Simulation summary

compound	space group	theory	result
Ba<sub>3</sub>Ni	Cmmm, no. 65	r2SCAN+rVV10	nearest-neighbour Ba–Ni distance 3.01 angstrom
KBaMnCl<sub>5</sub>	C2/c, no. 15	r2SCAN+U+rVV10	nearest-neighbour Mn–Cl distance 2.37 angstrom; nearest-neighbour Ba–Cl distance 2.95 angstrom; nearest-neighbour K–Cl distance 3.03 angstrom
LiSi2BO6	P21	DFT (r2SCAN)	nearest-neighbour B–O distance 1.46 angstrom; nearest-neighbour Si–O distance 1.60 angstrom; nearest-neighbour Li–O distance 1.95 angstrom
PuBr<sub>4</sub>	C2/c, no. 15	r2SCAN+rVV10	nearest-neighbour Pu–Br distance 2.64 angstrom
Na2UTaO6	P4mm	r2SCAN+U	nearest-neighbour Ta–O distance 1.83 angstrom; nearest-neighbour U–O distance 2.10 angstrom; nearest-neighbour Na–O distance 2.56 angstrom
PbHg2CdF8	I-4m2	DFT (r2SCAN)	nearest-neighbour Cd–F distance 2.36 angstrom; nearest-neighbour Hg–F distance 2.42 angstrom; nearest-neighbour Pb–F distance 2.49 angstrom
Sc5Zr5Ge6	Amm2	DFT (r2SCAN)	nearest-neighbour Sc–Ge distance 2.71 angstrom; nearest-neighbour Zr–Ge distance 2.73 angstrom; minimum Sc–Sc interatomic distance 2.84 angstrom
HfNi4Pt	F-43m	DFT (r2SCAN)	minimum Ni–Ni interatomic distance 2.35 angstrom; nearest-neighbour Hf–Ni distance 2.78 angstrom; nearest-neighbour Ni–Pt distance 2.78 angstrom
Ag<sub>7</sub>Se<sub>3</sub>F	Cm, no. 8	DFT (r2SCAN)	nearest-neighbour Ag–F distance 2.36 angstrom; nearest-neighbour Ag–Se distance 2.61 angstrom
Sc<sub>12</sub>Ni<sub>5</sub>Al	Immm, no. 71	DFT (r2SCAN)	minimum Ni–Ni interatomic distance 2.34 angstrom; nearest-neighbour Sc–Ni distance 2.49 angstrom; nearest-neighbour Sc–Al distance 3.05 angstrom
La<sub>2</sub>Ni<sub>3</sub>IrP<sub>4</sub>	P-4m2, no. 115	DFT (r2SCAN)	nearest-neighbour Ni–P distance 2.29 angstrom; nearest-neighbour Ir–P distance 2.42 angstrom; nearest-neighbour La–P distance 3.06 angstrom
Sr<sub>2</sub>MgZn<sub>7</sub>	P-4m2, no. 115	DFT (r2SCAN)	minimum Zn–Zn interatomic distance 2.56 angstrom; nearest-neighbour Mg–Zn distance 2.71 angstrom; nearest-neighbour Sr–Zn distance 3.32 angstrom
Pd<sub>9</sub>Cu<sub>2</sub>In	P4/mmm, no. 123	DFT (r2SCAN)	nearest-neighbour Pd–Cu distance 2.70 angstrom; minimum Pd–Pd interatomic distance 2.70 angstrom; nearest-neighbour Pd–In distance 2.77 angstrom
Cr<sub>5</sub>O<sub>9</sub>	P-1, no. 2	r2SCAN+U	nearest-neighbour Cr–O distance 1.85 angstrom
Tl5AgI6	C2/m	r2SCAN+rVV10	nearest-neighbour Ag–I distance 3.03 angstrom; nearest-neighbour Tl–I distance 3.41 angstrom
Sr<sub>2</sub>Mg<sub>5</sub>Al<sub>5</sub>	Pmmm, no. 47	DFT (r2SCAN)	nearest-neighbour Mg–Al distance 2.88 angstrom; minimum Mg–Mg interatomic distance 2.95 angstrom; nearest-neighbour Sr–Mg distance 3.33 angstrom